DFT results

## Ga in place of In at the interface of TiN(001) on InP(001), 0.72×10¹⁴ per cm²
r2SCAN results
remark: the Fermi level reaches a band edge; an idealized interface; this method failed its lab check on Si and Ge
ΔΦBn (doped − undoped): 0.01 eV

## PtTe2 on ZnO(0001)
r²SCAN with HSE06 band edges results
remark: this method failed its lab check
n-SBH: -0.44 eV
p-SBH: 2.94 eV

## tetragonal BaNb4O6(001)/cubic Rh(100) interface
r²SCAN+rVV10 results
work of separation per unit area: 2.23 J/m2
minimum atom–atom distance between film and substrate: 2.26 angstrom
contact potential Vc: -1.87 eV

## orthorhombic SrHfO3(010)/tetragonal ZnAl2Te4(100) heterostructure
r²SCAN+rVV10 with HSE06 band edges results
hole barrier from SrHfO3 into ZnAl2Te4: -0.69 eV
electron barrier from ZnAl2Te4 into SrHfO3: 2.86 eV